Calculated properties

[HSE06] Ba2Ag2Te2Se (space group C2/m): theoretical band gap = 2.0 eV
[LAK] C4H6S (space group C2/c): theoretical band gap = 2.2 eV
[optPBE-vdW] POI3 (space group Pmn21) (remark: doubtful: the differences between the cells may be largely numerical noise or rounding): theoretical band gap = 2.1 eV
[HSE03] InGaB2N4 (space group P3m1): theoretical band gap = 1.7 eV